When one triplet O2 molecule in amorphous SiO_x (x = 1.5) in a supercell of composition Si44O66 (most stable location in one simulation box, center-to-nearest-atom distance in undisturbed glass: 2.99 Å, shortest O···O contact: 2.93 Å) is calculated with PBE0-D3(BJ) on r2SCAN+rVV10 geometries (remark: not checked against measurements; the glass is a bond-switching model; the search can miss sites where the gas takes an electron or reacts), the solution energy (from the free gas, negative if bound) is -0.22 eV.
We ran DD-PBE0 on HSE06 geometries on Pt incorporated on the Al sublattice (Pt_Al) in w-AlN (charge -2, spin 1/2, about C1 symmetry, nucleus: Al with 4 N at 1.88 to 1.89 Å, 5.08 Å from the atom with the most spin) (remark: the isotropic part lacks core polarization) and found that its isotropic ²⁷Al hyperfine coupling a is 8.27 MHz and its axial ²⁷Al hyperfine coupling b (A∥ = a + 2b) is 0.84 MHz.